Calculated properties

[PBE+D3(BJ)] In₂GaTe₄ in P3m1, #156: cell length a = 4.321 Å, c-axis lattice parameter = 14.30 Å, volumetric mass density = 5.813 g/cm³, mean nearest-neighbour (NN) spacing = 2.781 Å, mean spacing of neighbouring layers = 14.30 Å
[SevenNet-0 (machine-learned potential)] TiSiC₂ in P3m1, #156, tantalum dopant on a titanium site (site 1 of 2), 1 in 8: substitution energy E_sub = 0.21 eV
[DFT (PBE)] tetragonal zirconium oxide sulfide (100), 5.4 Å film: E_vac − E_VBM = 5.71 eV
[r2SCAN meta-GGA] Ta₂CN in P3m1, #156, neutral tantalum monovacancy (next to 3 C and 1 N), 36-atom cell, from the pure elements: defect formation energy = 3.19 eV
[HSE06@PBE] B2NP in P3m1, (11-20) surface, 7.2 Å film: calculated VBM–CBM gap = 1.82 eV
[RPBE] EuGe2-type barium silicide (11-20), 6.1 Å film: calculated VBM–CBM gap = 0.00 eV [measured: bulk BaSi2 (phase not stated): band gap = 1.3 eV (indirect, approximate)]
[WC] MoFe₂B₄ (001) in Immm, #71, 18.8 Å film: electron work function = 4.30 eV
[SCAN] TiSn₃S₄Se₄ in Cm, #8: calculated widest gap in the density of states around E_F = 0.326 eV, calculated HOMO-LUMO gap = 0.326 eV